First-principles data

optB86b-vdW gives Al6IrNiRh3Ru (Fmmm) a density of states within about 0.4 eV of the Fermi level of 0.295 states/eV per atom.